Simulation summary

compound	case	functional	remark	E_seg^FS, substitutional solute from bulk NiSi₂ to the NiSi₂ fracture surface (negative = bound) [eV]
substitutional As on the Si site at the Si-terminated NiSi₂(111)/Ta-terminated WC-type TaN(0001) coincidence interface	one solute atom per 0.88 nm², matched at 7:12 surface cells, rotated by 10.9°, TaN strained by -1% and -1%	r2SCAN	not checked against measurements; an idealized interface, with no sites tried inside the TaN; the host has moments that may be an artifact; the conductor would break within itself first	-1.22